* LuNbN2 [P63/mmc, No. 194]: GGA-PBE theoretical smallest direct band-gap energy Eg,dir 0.22 eV
* PaOs [Pm-3m], (110) surface: GGA-PBE electron work function 3.18 eV
* K2Zn3S4 [Ibam, No. 72]: r²SCAN mass density 3.26 g/cm^3, formation energy ΔEcp relative to the most competing phases -4 meV atom⁻¹, E_coh per atom 3.14 eV/atom
* CaRhSi3 [I4mm]: r²SCAN magnetic moment 0.00 μB/atom
* Sr2IrAu [Fm-3m, No. 225]: GGA-PBE theoretical VBM–CBM gap 0.00 eV
* IrPtSi [Pnma], (010) surface: r²SCAN electron work function 5.15 eV
* Ba11Te9F4 [R-3m, No. 166]: r²SCAN+rVV10 mass density 5.08 g/cm^3, E_coh per atom 4.68 eV/atom
* Zn2SbI [I-42d, No. 122]: HSE theoretical VBM–CBM gap 2.06 eV